Simulation summary

Q: What does r2SCAN meta-GGA give for GaV$_6$Sb (Pm-3, cubic)?
A: The atomic volume is 14.2 A^3/atom.

Task: estimate the r2SCAN+rVV10 result for AuCsP (Cmce, orthorhombic).
Answer: atomic volume 30.1 A^3/atom